Simulation summary

Al vacancy near the interface of a SiO₂ layer on the polar faces of Al₀.₂₅Ga₀.₇₅N, 3.9 Å into Al₀.₂₅Ga₀.₇₅N from interface 2, N-face Al₀.₂₅Ga₀.₇₅N (0001̄) / SiO₂, 4-fold N coordination; HSE06 (remark: one site in one model; a metastable level; a broken-symmetry spin state; this method missed its lab check); vertical CTL from q = +1 to q = 0 with respect to the Al₀.₂₅Ga₀.₇₅N VBM 1.24 eV; E(q = 0, geometry of q = +1) − E(q = 0, relaxed geometry) 0.48 eV; vertical CTL from q = 0 to q = +1 with respect to the Al₀.₂₅Ga₀.₇₅N VBM 0.11 eV; E(q = +1, geometry of q = 0) − E(q = +1, relaxed geometry) 0.64 eV; configuration-coordinate difference ΔQ between the +1 and 0 charge states 1.7 amu^½ Å
O interstitial near the Al₂O₃/Al₀.₂₅Ga₀.₇₅N(0001) interface, 4.8 Å into the Al0.25Ga0.75N from interface 1, the Ga face, (0001), of Al0.25Ga0.75N against Al2O3, bonded to 2 Al + 2 Ga at charge +2, bonded to 3 Al at charge -2; HSE06 (remark: one site in one model; a metastable level; includes a wider rearrangement of the stack; the defect moves or rebonds away from this site; this method missed its lab check; includes rebonding); vertical CTL from q = -1 to q = -2 with respect to the Al₀.₂₅Ga₀.₇₅N VBM 4.25 eV; E(q = -2, geometry of q = -1) − E(q = -2, relaxed geometry) 1.68 eV; vertical CTL from q = -2 to q = -1 with respect to the Al₀.₂₅Ga₀.₇₅N VBM 1.21 eV; E(q = -1, geometry of q = -2) − E(q = -1, relaxed geometry) 1.36 eV; configuration-coordinate difference ΔQ between the -1 and -2 charge states 4.2 amu^½ Å